Simulation summary

Within DFT (r2SCAN), vanadium at the titanium position in Nb₅Ta₂Ti in I4/mmm (1 in 4) is found to have a substitution energy of 0.1 eV.
a Ga₃PdSc₂(101̄0) slab in P6₃/mmc (13.7 Å film) was studied in SOGGA, where its work function equals 3.5 eV.
a GeHf₄Ni(100) slab in I422 (6.5 Å film) was studied in DFT-PBEsol, where its work function equals 3.2 eV.
Within DFT-PBEsol, a neutral vacant selenium site (Va_Se) (4-fold site) in Cr₃Se₄ in P1̄ (28-atom cell) is found to have a mean outward shift of the defect site's first shell of neighbours of 0.020 Å and a largest shift of a host atom of 0.118 Å.
Selenium at the sulfur position (Se_S) (site 3 of 6) in Cd₂MgS₆Zn₃ in P3m1 (1 in 24) was studied in r²SCAN+D4 (remark: doubtful: it includes the strain energy of another functional's geometry), where its substitution energy equals 0.5 eV.
Within hybrid DFT (HSE06), the (10-10) surface of FeCo3 in P-3m1 (6.4 Å film) is found to have a calculated band gap of 0.0 eV.
A neutral silicon-on-germanium antisite defect (Si_Ge) in Ge₂Ni₃SiTi₃ in P6̄2m (27-atom cell) was studied in hybrid DFT (HSE06), where its density of states within about 0.4 eV of the Fermi level equals 0.412 states/eV per atom.
Hf₂MgNi₂ in P4/mbm was studied in DFT (r2SCAN), where its density of states within about 0.2 eV of the Fermi level equals 0.662 states/eV per atom.
Nb2AgF12 in P-1 was studied in r²SCAN+D3(BJ), where its volume equals 14 Å³ per atom.
Within DFT-PBEsol, C₆Hf₇N₂Ta in Cm is found to have a density of states within about 0.4 eV of the Fermi level of 0.216 states/eV per atom.
A neutral indium-on-copper antisite defect (In_Cu) in CoCuInSc in F4̄3m (32-atom cell, from the pure elements) was studied in MACE-MPA-0 (machine-learned potential), where its defect formation energy equals 0.7 eV.
an Al₂OZr₃(001) slab in P4₁32 (7.3 Å film) was studied in DFT (LDA) (remark: doubtful: it includes the strain energy of another functional's geometry), where its surface energy equals 2.1 J/m².
O₄PtTc in P2₁/c was studied in DFT-PBEsol, where its density of states within about 0.4 eV of the Fermi level equals 0.532 states/eV per atom.
A neutral vacant potassium site (Va_K) (6-fold site) in CrH₆K₃ in Fm3̄m (40-atom cell) was studied in DFT-PBEsol, where its calculated widest gap near the Fermi level equals 2.042 eV and its calculated gap between filled and empty levels equals 0.000 eV.
Within hybrid DFT (HSE06), zinc at the calcium position (Zn_Ca) in calcium metagermanate perovskite in Pnma (25% Zn) is found to have a lattice constant a of 5.218 Å, a lattice constant b of 7.456 Å, a lattice constant c of 5.185 Å, a mean distance from the doped site to its 8 nearest neighbours of 2.397 Å and a change in volume per atom of -2.355 %.
Gadolinium at the yttrium position (Gd_Y) (next to 2 As and 4 Se) in AsSe₃Y₄ in Pm3̄m (1 in 16) was studied in DFT-PBEsol, where its lattice constant a equals 5.707 Å, its mean distance from the doped site to its 6 nearest neighbours equals 2.865 Å and its change in volume per atom equals 0.237 %.